Relaxed structures from a DFT study of Zn on Si's site next to interstitial Ni in Si (Fd-3m)

They can include metastable forms, forms that only their symmetry keeps from distorting, and reference structures, such as a clean host or a free molecule. Many lattices were held, and may come from another functional. Learned potentials proposed many of the starting structures, and made any amorphous part.

A supercell with the defect (1 Ni, 215 Si and 1 Zn atoms), relaxed in HSE06:
217
Lattice="16.3327 0 0 0 0 16.3327 0 -16.3327 0" pbc="T T T"
Si 8.873 -12.923 0.642
Si 11.567 -15.652 0.681
Si 0.65 -15.642 0.67
Zn 6.312 -15.647 0.675
Si 3.354 -12.885 0.662
Si 14.278 -12.923 0.672
Si 0.656 -10.186 0.669
Si 6.125 -10.211 0.676
Si 11.579 -10.197 0.675
Si 3.402 -7.487 0.68
Si 8.851 -7.492 0.681
Si 14.288 -7.485 0.68
Si 0.659 -4.779 0.691
Si 6.139 -4.778 0.689
Si 11.582 -4.779 0.686
Si 3.392 -2.142 0.685
Si 8.881 -2.055 0.724
Si 14.285 -2.044 0.685
Ni 4.099 -0.005 1.366
Si 10.195 -14.3 2.035
Si 15.627 -14.286 2.038
Si 7.504 -11.581 2.011
Si 12.922 -11.568 2.04
Si 2.008 -11.534 2.031
Si 10.211 -8.852 2.04
Si 4.768 -8.849 2.038
Si 15.641 -8.84 2.043
Si 2.042 -6.13 2.044
Si 7.498 -6.135 2.049
Si 12.936 -6.133 2.046
Si 15.645 -3.406 2.047
Si 1.987 -0.678 2.039
Si 12.925 -0.683 2.044
Si 4.612 -14.239 2.078
Si 4.789 -3.437 2.068
Si 10.236 -3.426 2.051
Si 7.521 -0.731 2.092
Si 6.164 -12.987 3.347
Si 8.881 -15.695 3.416
Si 14.285 -15.657 3.405
Si 0.661 -12.919 3.382
Si 11.562 -12.939 3.395
Si 3.406 -10.215 3.392
Si 8.847 -10.219 3.395
Si 14.284 -10.208 3.4
Si 0.683 -7.493 3.403
Si 6.128 -7.493 3.404
Si 11.568 -7.49 3.405
Si 3.408 -4.783 3.414
Si 8.852 -4.769 3.411
Si 14.293 -4.772 3.412
Si 0.685 -2.061 3.422
Si 6.151 -2.066 3.427
Si 11.581 -2.053 3.414
Si 3.392 -15.657 3.503
Si 4.77 -11.61 4.72
Si 1.978 -14.28 4.775
Si 7.503 -14.329 4.751
Si 12.924 -14.294 4.764
Si 10.206 -11.577 4.759
Si 15.643 -11.566 4.763
Si 2.047 -8.855 4.762
Si 7.488 -8.859 4.76
Si 12.927 -8.85 4.765
Si 4.77 -6.139 4.775
Si 10.208 -6.133 4.769
Si 15.659 -6.132 4.768
Si 2.056 -3.415 4.776
Si 7.484 -3.429 4.79
Si 12.935 -3.413 4.775
Si 4.789 -0.707 4.798
Si 10.236 -0.69 4.787
Si 15.646 -0.686 4.767
Si 0.659 -15.663 6.139
Si 6.139 -15.66 6.139
Si 11.582 -15.658 6.14
Si 3.406 -12.947 6.105
Si 8.843 -12.941 6.115
Si 14.286 -12.932 6.122
Si 0.681 -10.211 6.12
Si 6.124 -10.233 6.105
Si 11.566 -10.213 6.122
Si 3.404 -7.496 6.128
Si 8.845 -7.495 6.127
Si 14.292 -7.49 6.126
Si 0.684 -4.771 6.131
Si 6.128 -4.784 6.144
Si 11.567 -4.771 6.132
Si 3.407 -2.053 6.144
Si 8.852 -2.051 6.13
Si 14.293 -2.051 6.133
Si 4.765 -14.297 7.483
Si 10.207 -14.295 7.483
Si 15.642 -14.289 7.49
Si 2.046 -11.574 7.472
Si 7.485 -11.578 7.479
Si 12.928 -11.57 7.483
Si 4.765 -8.861 7.479
Si 10.208 -8.851 7.485
Si 15.654 -8.849 7.485
Si 2.047 -6.13 7.491
Si 7.488 -6.136 7.497
Si 12.932 -6.128 7.489
Si 4.77 -3.414 7.5
Si 10.207 -3.408 7.494
Si 15.659 -3.407 7.493
Si 2.042 -0.683 7.491
Si 7.498 -0.688 7.496
Si 12.936 -0.685 7.494
Si 3.402 -15.652 8.848
Si 14.288 -15.652 8.846
Si 0.682 -12.929 8.838
Si 6.122 -12.932 8.844
Si 11.565 -12.929 8.842
Si 3.403 -10.213 8.842
Si 8.843 -10.209 8.841
Si 14.29 -10.208 8.844
Si 0.681 -7.487 8.848
Si 6.124 -7.488 8.849
Si 11.568 -7.487 8.848
Si 8.851 -15.653 8.853
Si 3.404 -4.767 8.856
Si 8.845 -4.766 8.856
Si 14.292 -4.765 8.851
Si 0.683 -2.042 8.854
Si 6.128 -2.044 8.854
Si 11.568 -2.044 8.851
Si 2.04 -14.287 10.202
Si 7.486 -14.289 10.208
Si 12.931 -14.287 10.198
Si 4.764 -11.567 10.205
Si 10.205 -11.567 10.202
Si 15.656 -11.566 10.201
Si 2.044 -8.845 10.206
Si 7.486 -8.84 10.201
Si 12.93 -8.846 10.207
Si 4.765 -6.118 10.222
Si 10.208 -6.124 10.212
Si 15.654 -6.124 10.21
Si 2.047 -3.401 10.216
Si 7.488 -3.399 10.22
Si 12.927 -3.404 10.211
Si 4.768 -0.677 10.21
Si 10.211 -0.679 10.213
Si 15.641 -0.682 10.201
Si 0.656 -15.641 11.547
Si 6.125 -15.648 11.572
Si 11.579 -15.647 11.558
Si 3.401 -12.928 11.565
Si 8.847 -12.925 11.566
Si 14.287 -12.922 11.558
Si 0.682 -10.205 11.566
Si 6.124 -10.193 11.553
Si 11.564 -10.203 11.564
Si 3.403 -7.481 11.574
Si 8.843 -7.48 11.57
Si 14.29 -7.483 11.569
Si 0.681 -4.759 11.572
Si 11.566 -4.761 11.574
Si 6.123 -4.744 11.594
Si 3.406 -2.031 11.576
Si 8.847 -2.034 11.58
Si 14.284 -2.039 11.569
Si 4.768 -14.278 12.926
Si 10.228 -14.284 12.912
Si 15.639 -14.284 12.921
Si 2.04 -11.566 12.928
Si 12.931 -11.559 12.921
Si 7.481 -11.546 12.906
Si 4.764 -8.844 12.928
Si 10.204 -8.841 12.928
Si 15.656 -8.84 12.927
Si 2.046 -6.111 12.935
Si 7.485 -6.118 12.939
Si 12.928 -6.122 12.931
Si 10.206 -3.398 12.938
Si 15.643 -3.402 12.927
Si 2.008 -0.67 12.895
Si 7.504 -0.651 12.942
Si 12.922 -0.679 12.929
Si 4.77 -3.359 12.971
Si 3.354 -15.634 14.245
Si 8.873 -15.614 14.283
Si 14.278 -15.644 14.284
Si 0.664 -12.921 14.282
Si 6.142 -12.904 14.265
Si 11.574 -12.919 14.28
Si 3.401 -10.204 14.288
Si 8.847 -10.205 14.286
Si 14.287 -10.197 14.283
Si 0.682 -7.476 14.29
Si 6.122 -7.483 14.293
Si 11.564 -7.481 14.29
Si 8.843 -4.754 14.302
Si 14.286 -4.761 14.293
Si 3.406 -4.744 14.308
Si 0.661 -2.021 14.28
Si 6.164 -1.986 14.349
Si 11.562 -2.034 14.3
Si 2.017 -14.283 15.644
Si 12.919 -14.286 15.647
Si 7.505 -14.24 15.601
Si 4.769 -11.565 15.639
Si 10.228 -11.551 15.645
Si 15.639 -11.561 15.645
Si 2.039 -8.841 15.648
Si 12.931 -8.837 15.649
Si 15.642 -6.129 15.65
Si 1.978 -3.415 15.642
Si 4.613 -0.716 15.601
Si 15.627 -0.677 15.646
Si 7.486 -8.847 15.65
Si 4.765 -6.122 15.658
Si 10.207 -6.122 15.656
Si 7.503 -3.39 15.69
Si 12.924 -3.403 15.655
Si 10.195 -0.674 15.661
